Computed values

crystal; system; theory; remark; result
O-deficient, Gd-doped monoclinic HfO2 (P21/c), 6.25% of cation sites holding Gd and 1.56% of O sites empty for charge neutrality; in-plane lattice fixed to the polar phase's (001) plane at +3% biaxial strain, most stable orientation of this phase, one Hf30Gd2O63 special quasirandom structure; HSE06 on r²SCAN+rVV10 geometries; "not checked against measurements; 4f levels left out"; "highest filled level relative to the polar Pca21 film's (aligned at the anions) 0.08 eV; lowest empty level relative to the polar Pca21 film's (aligned at the anions) 0.57 eV"
SiMe4 adsorbed on bare bixbyite Y2O3(111); non-dissociative adsorption, θ = 0.52 nm⁻²; HSE06-D3//r²SCAN+rVV10; not checked against measurements; adsorption energy (negative if bound) -0.98 eV
Co on the Al site at the Σ5 (310)[001] symmetric tilt grain boundary of L1_2 Al3Sc; 0.95 at/nm² of solute; LAK + Landauer transport; "the same calculation in r2SCAN missed its lab check on pure metals' clean boundaries; may not be converged"; "specific resistance added to the clean boundary's 0.040 fΩ m²; specific resistance 1.85 fΩ m²; mean electron reflection probability 51.7 %; Landauer conductance per area 0.2790 ×10¹⁵ S/m²"
indium zinc oxide (amorphous, 2 In per 1 Zn); "In atom (neighbours O at 2.06, 2.12, 2.20 and 2.21 Å; H at 1.79 Å; nearest metal Zn at 3.25 Å; 1.79 Å from the defect) at an O vacancy holding one H (charge +1; as H on metal; the missing O was bonded to 4 In; nearest metals In at 2.1 Å, In at 2.2 Å, In at 2.4 Å, In at 2.8 Å and Zn at 3.7 Å)"; HSE06 ΔSCF on r²SCAN geometries; "not checked against measurements; a learned potential made the glass; the structure isn't a minimum in HSE06; without the cell's charged background, about 0.2 eV higher per unit of positive charge"; core-level In 3d binding-energy shift (relative to its element's mean in the defect-free film) 0.20 eV